* a free-standing (112) film of 8 cation layers cut from tetragonal (P42/nmc) HfO2, indexed on a 3.6 × 3.6 × 5.2 Å cell, with 1 × (O replaced by NH) on each face per 36 Å² cell: PBEsol on r2SCAN+rVV10 geometries (remark: not checked against measurements; it may have no barrier to the lower form; only metastable) surface energy (mean of both faces, relative to the crystal and free NH3 and H2O at 0 K) 2.06 J/m^2, energy with respect to the bulk monoclinic (P21/c) phase and isolated NH<sub>3</sub> and H<sub>2</sub>O molecules at 0 K 720.6 meV per cation, substitution energy relative to the clean slab, per O replaced by NH, with NH<sub>3</sub> as reactant and H<sub>2</sub>O as by-product (negative if exothermic) 0.820 eV